DFT results

Crystal & System & Theory & Remark & Parent-crystal ΔE vs. bulk monoclinic (P21/c) [meV per cation] \\
\hline
unsupported 12-cation-layer (101) slab cleaved from ferroelectric o-HfO$_{2}$ (Pca21) & polar axis along c, clean surfaces & PBEsol on r²SCAN+rVV10 geometries & not checked against measurements & 60.0 \\
freestanding (100)-oriented nonpolar Pbcn ZrO$_{2}$ thin film with a thickness of 6 cation layers & indexed in a 5.0 × 5.6 × 5.2 Å basis, double-sided H$_{2}$O adsorption, 1 per side per 29 Å² cell & HSE06 on r²SCAN+rVV10 geometries & not checked against measurements & 112.1 \\
free-standing (101) slab of tetragonal (P42/nmc) Hf$_{0.5}$Zr$_{0.5}$O$_{2}$ with 2 cation layers & orientation referred to a 3.6 Å × 3.6 Å × 5.2 Å cell, cation planes alternately Hf and Zr, 4 surface O per 45 Å² on each face replaced with 2 F apiece & HSE06 on r²SCAN+rVV10 geometries & not checked against measurements & 124.8 \\